First-principles data

| Crystal | Symmetry | Method | ΔHf [eV atom⁻¹] |
|---|---|---|---|
| Ta2W3Ga | Cmmm, No. 65 | PET-OMAD-S (machine-learned potential) | 0.08 |